At the r2SCAN on r2SCAN+rVV10 geometries level, the 6-cation-layer free-standing (001) slab of α-PbO2-structured TiO2 (Pbcn) (indexed on a 4.5 × 5.5 × 4.9 Å cell, bare) (remark: not checked against measurements; these methods wrongly put other TiO2 phases below rutile) shows a total energy referenced to the bulk rutile structure (space group P42/mnm) of 319.1 meV per cation and a total energy of the uncleaved crystal relative to that of bulk rutile (space group P42/mnm) of -19.5 meV per cation.